Simulation summary

compound	symmetry	method	remark	result
Nb2VW8	C2/m	r²SCAN	-	L* 80; CIELAB a* 2; CIELAB b* (+ yellow, − blue) 2; C* 3
Li2MnCr2Ti2(PO4)6	P-1	r2SCAN+U	-	mean Bader effective charge QB of Li 0.92 e; mean Bader effective charge QB of Mn 1.63 e; mean Bader effective charge QB of Cr 2.01 e; mean Bader effective charge QB of Ti 2.51 e; mean Bader effective charge QB of P 3.90 e; mean Bader effective charge QB of O -1.50 e
Sc2PtAg	Fm-3m	r²SCAN	-	shear modulus G 39.3 GPa; Young modulus 106 GPa; Poisson coefficient 0.35; D_calc 8.78 g/cm^3; hydrostatic bulk modulus 121 GPa; universal anisotropy index (5G_V/GR + KV/KR − 6) 0.17
Na₃Co(CO₃)(PO₄)	P2₁	r2SCAN+U	-	bulk elastic modulus 71 GPa
Rb₂Pu₂VSe₆	C2/m	r2SCAN+rVV10	-	mean atomic volume 30.8 Å³ per atom
YInAl	P-6m2	r²SCAN	-	real relative permittivity (n² − k²) at 633 nm 4.3; imaginary relative permittivity (2nk) at 633 nm 22
YMg₂Pt₂	Cmc2₁	r²SCAN	-	occupation n_4d per Y atom 2.0; centre of gravity of the occupied Y 4d states with respect to the Fermi energy -2.70 eV; occupation n_5d per Pt atom 9.3; centre of gravity of the occupied Pt 5d states with respect to the Fermi energy -3.37 eV
Na₃AgZr₂Se₆	C2/m	r2SCAN shifted to the HSE06 gap	-	calculated absorption onset energy minus bandgap 0.25 eV; direct absorption onset at α = 10 μm⁻¹ 2.14 eV; direct optical absorption coefficient α at λ = 589 nm 6.3 per μm; ideal PCE at 0.5 μm absorber thickness (direct transitions only) 19.7 %
Ra₂ScIrO₆	Fm-3m	r²SCAN	-	imaginary part of the dielectric constant due to interband transitions at 0.5 eV 3.5; imaginary part of the dielectric constant due to interband transitions at 0.75 eV 0.51; imaginary part of the dielectric constant due to interband transitions at 1 eV 0.09; imaginary part of the dielectric constant due to interband transitions at 1.25 eV 0.01; imaginary part of the dielectric constant due to interband transitions at 1.5 eV 0.03; imaginary part of the dielectric constant due to interband transitions at 2 eV 2.7
Hf3Fe2Ga4	C2/m	r²SCAN	-	mean Bader effective charge QB of Hf 1.37 e; mean Bader effective charge QB of Fe -0.43 e; mean Bader effective charge QB of Ga -0.82 e
Sr3MgNb2O9	P-3m1	GW (G0W0@r2SCAN)	-	calculated minimum direct band gap 5.06 eV; renormalisation factor Z at the valence-band maximum 0.76; Z_CBM 0.80; calculated Eg^SOC 4.82 eV; calculated minimum direct band gap with spin-orbit coupling 5.04 eV
BaIr₂Zn	R-3m	r²SCAN	-	nearest-neighbour bond length d(Ir–Zn) 2.57 Å; nearest-neighbour bond length d(Ba–Ir) 2.96 Å
MgCrAu₆	P4/mmm	r²SCAN	-	EFG tensor eigenvalue Vzz for Mg -0.05 ×10²¹ V/m²; ηQ(Mg) 0.00; absolute value of eQV_zz/h at the magnesium nucleus 0.245 MHz; highest NQR transition frequency for Mg 0.073 MHz; EFG tensor eigenvalue Vzz for Cr -0.13 ×10²¹ V/m²; ηQ(Cr) 0.00
PuSbOS₂	P2₁/m	r2SCAN+rVV10	-	magnetic moment 0.95 μB/atom
Sc₅Zn₄Al	P4/mmm	r²SCAN	-	imaginary part of the dielectric constant due to interband transitions at 0.5 eV 11; imaginary part of the dielectric constant due to interband transitions at 0.75 eV 4.8; imaginary part of the dielectric constant due to interband transitions at 1 eV 8.4; imaginary part of the dielectric constant due to interband transitions at 1.25 eV 20; imaginary part of the dielectric constant due to interband transitions at 1.5 eV 26; imaginary part of the dielectric constant due to interband transitions at 2 eV 20
Tl2VBr4Cl2	C2/m	r2SCAN+U+rVV10	-	⟨V_Bader⟩(Tl) 30.1 Å^3; ⟨V_Bader⟩(V) 9.0 Å^3; ⟨V_Bader⟩(Br) 31.5 Å^3; ⟨V_Bader⟩(Cl) 26.9 Å^3
Sc₅Pd₃	P6₃/mcm	r²SCAN	-	energy width ΔE of the hyperbolic window 0.00 eV; average interband ε₂ between 800 and 2500 nm 45
PdTeI	P42/mmc	r2SCAN+rVV10	metallic, and in good metals electrons carry most of the heat	electronic thermal conductivity at 300 K from the Wiedemann–Franz law (r2SCAN) 11 W/m-K; ratio of bulk modulus to shear modulus 1.79; compressional wave velocity 2.85 km/s; S-wave velocity VS 1.61 km/s; mean sound velocity vm 1.80 km/s; Debye temp. 173 K; minimum lattice thermal conductivity 0.36 W/m-K
NaNiPu2S4	Cmcm	r²SCAN	-	product of resistivity and electron mean free path along the least favourable axis 168 ×10⁻¹⁶ Ω m²; current spin polarisation P 100 %
Ca₄LaIn₅	P4/mmm	r²SCAN	-	absorption cross section per unit volume of a small sphere in water from 400 to 700 nm 21 μm²/μm³; absorption cross section per unit volume of a small sphere in water from 700 to 1350 nm 5.8 μm²/μm³
V2P	P-62m	r²SCAN	-	L* 81; CIELAB a* 3; CIELAB b* (+ yellow, − blue) 1; C* 3
Pt₆Zn₃Ga	P2₁/m	r²SCAN	-	N(EF) with SOC 0.36 per eV per atom
Sr₅Bi₃	P6₃/mcm	r2SCAN+rVV10	-	mean atomic volume 37.9 Å³ per atom
Y₂Ag₂Al₃	Cmcm	r²SCAN	-	EFG tensor eigenvalue Vzz for Ag -6.29 ×10²¹ V/m²; ηQ(Ag) 0.12
AlCrW₂O₈	P2/c	r2SCAN+U	-	occupation n_2p per O atom 5.0; VBM-referenced center of mass of the occupied O 2p partial DOS -4.58 eV
ordered Ba₀.₂₅Ca₀.₇₅Te	P6₃/mmc	r2SCAN+rVV10	-	basal-plane hole effective mass 0.94 m_0; hole mass parallel to the c-axis 0.21 m_0
Na3NiF6	P21/c	r2SCAN+U	-	ratio of bulk modulus to shear modulus 2.01; compressional wave velocity 5.22 km/s; S-wave velocity VS 2.85 km/s; mean sound velocity vm 3.18 km/s; Debye temp. 413 K; minimum lattice thermal conductivity 1.2 W/m-K
C₁₆H₁₅AgN₄O₃S	P-1	r2SCAN+rVV10	-	effective mass of holes in a direction inclined at 2° to [1−10] 4.6 m_0; effective mass of holes in a direction inclined at 24° to [11−1] 17 m_0; effective mass of holes in a direction inclined at 13° to [101] 24 m_0
V2Ni9Rh	P4/mmm	r²SCAN	-	plasma frequency 2.18 eV; vF,rms 1.77 ×10⁵ m/s; interconnect figure of merit ρλ 20.4 ×10⁻¹⁶ Ω m²; ωp,min 1.35 eV; largest principal value of ωp 2.50 eV; ρλ product along the best axis 15.5 ×10⁻¹⁶ Ω m²
BaZnGe	P6₃/mmc	r²SCAN	-	EFG tensor eigenvalue Vzz for Ba -5.53 ×10²¹ V/m²; ηQ(Ba) 0.00; absolute value of eQV_zz/h at the barium nucleus 31.5 MHz; highest NQR transition frequency for Ba 15.8 MHz; EFG tensor eigenvalue Vzz for Zn 10.6 ×10²¹ V/m²; ηQ(Zn) 0.00
Na₉Co₂O₇	Pca2₁	r2SCAN+U	-	energy separation to the next valence band of the same spin 0.00 eV
Ho₃InN	Pm-3m	r²SCAN	-	average interband ε₂ between 800 and 2500 nm 3.4